DFT results

Formula  Space group  Case  Functional  E(ε) − E(0) [meV atom⁻¹]  ⟨σ_∥⟩ (tension positive) [GPa]
HgCdSTe  #156  (0001)-plane biaxial strain: -1%  PET-OMat-S (machine-learned potential)  1.405  -0.719